| Formula | Space group | System | experiment | Functional | Remark | Result |
|---|---|---|---|---|---|---|
| YRbO2 | R-3m | shear strain of +3.38% between the [11-20] and [1-100] directions | - | LDA | doubtful | hole effective mass (harmonic mean over directions) 0.998 m₀ |
| ZnScInO4 | R3m | - | - | revTPSS | - | hole effective mass (harmonic mean over directions) 1.983 m₀ |
| O (oxygen) | Cmcm | - | - | BEEF-vdW | - | calculated VBM–CBM gap 1.0 eV |
| HfCu | Pm-3m | - | - | PET-OMat-S (machine-learned potential) | - | volume 17 Å³/atom |
| PdIrCa | Imma | - | - | PET-OMat-S (machine-learned potential) | - | volume 19 Å³/atom |
| MgTiF6 (magnesium fluorotitanate) | P-31c | under uniaxial strain of -3% in the [0001] direction | - | HSE06 | - | calculated smallest valence-to-conduction band gap at the same k-point 7.033 eV; strain-induced change in total energy 4.312 meV/atom; axial stress under uniaxial loading (tensile positive) -3.013 GPa |
| SnPdSe4 | C2/m | initial space group P-1 | - | r²SCAN+rVV10 | - | ρ 6.416 g/cm3; average nearest-neighbour interatomic distance 2.555 Å; cell parameter a 11.62 Å; length of lattice vector b 3.784 Å; c lattice constant 6.480 Å; β angle of the conventional unit cell 100.7 deg |
| α-tungsten(VI) chloride | - | P = 1.5 GPa | WCl6 (rhombohedral, R-3) at ambient pressure: density = 3.52 g/cm³ (298 K); WCl6 (α, R-3) at ambient pressure: a = 6.088, c = 16.68 Å | HSE06+D3 | - | cell parameter a 6.013 Å; c lattice constant 16.48 Å; ρ 3.829 g/cm3; average nearest-neighbour interatomic distance 2.274 Å; shortest Cl–neighbor distance in the first coordination shell 2.274 Å; longest Cl bond length in the first coordination shell 2.274 Å |
| Ru4Zr2TiGe2Si2 | Immm | - | - | r²SCAN+D3(BJ) | - | volume 16 Å³/atom |
| GaIn4B2P7 | Imm2 | - | - | LDA | - | calculated smallest valence-to-conduction band gap at the same k-point 0.175 eV |
| AlTlMgTe4 | I-4 | - | - | PBEsol | - | elastic constant C13 20.57 GPa; elastic constant C33 40.49 GPa; elastic constant C44 19.08 GPa; Poisson's ratio from the Hill-averaged bulk and shear moduli 0.276; isotropic aggregate VP 2.894 km/s; S-wave velocity of the polycrystalline material 1.610 km/s |
| Cd4Ag4Bi3Sb | I4mm | - | - | HISS | - | electronic density of states near the Fermi level (within about 0.4 eV) 0.267 states/eV per atom |
| C6H16B2Cl4N2 | P-1 | (001) biaxial strain, ε = +1.5% | - | r²SCAN+D3(BJ)-ATM | - | hole effective mass (harmonic mean over directions) 3.929 m₀ |
| gray antimony (Sb) | - | shear strain of +1.5% between the [11-20] and [0001] directions | - | optB88-vdW | - | strain-induced change in total energy 0.595 meV/atom; τ 0.413 GPa |
| CdN3 | P21/c | P = 8 GPa | - | PET-OMat-S+D3(BJ) (machine-learned potential) | - | volume 13 Å³/atom |
| Li3Mn2Au4 | C2/m | - | - | PBEsol | - | ρ 11.10 g/cm3; average nearest-neighbour interatomic distance 2.655 Å; cell parameter a 12.16 Å; length of lattice vector b 4.054 Å; c lattice constant 5.925 Å; β angle of the conventional unit cell 109.8 deg |
| CuNiPtSc | Pmmm | - | - | HSE12s | - | calculated VBM–CBM gap 0.0 eV |
| Al4InP4Sb | Imm2 | - | - | B1WC | - | calculated smallest valence-to-conduction band gap at the same k-point 1.263 eV |
| MnMgTeO6 | P312 | P = 4 GPa | - | r2SCAN | not the ground state | volume 10 Å³/atom |
| Ba2YZrO6 | C2/m | +2.25% biaxial strain in the (010) plane | - | r2SCAN | - | longest Zr bond length in the first coordination shell 2.136 Å; perpendicular strain ε⊥ along the (010) normal -1.740 % |
| Hf2CAs | P63/mmc | -1% biaxial strain in the (0001) plane | - | PBEsol+SOC | - | electronic density of states near the Fermi level (within about 0.2 eV) 0.594 states/eV per atom; strain-induced change in total energy 2.729 meV/atom; mean in-plane stress σ∥ (positive = tensile) -2.537 GPa |
| Al3Ni4MgCa2 | P-4m2 | under uniaxial strain of +1.6% in the [001] direction | - | PBEsol | - | strain-induced change in total energy 0.908 meV/atom; axial stress under uniaxial loading (tensile positive) 0.770 GPa |
| C12H18Cd2Cl4N6S2 | P-1 | - | - | r²SCAN+D3(BJ) | - | Voigt–Reuss–Hill shear modulus 5.08 GPa; VRH-averaged elastic modulus E 13.53 GPa; Poisson's ratio from the Hill-averaged bulk and shear moduli 0.333 |
| GaTi3N2 | P63/mmc | - | - | optB88-vdW | - | calculated VBM–CBM gap 0.0 eV |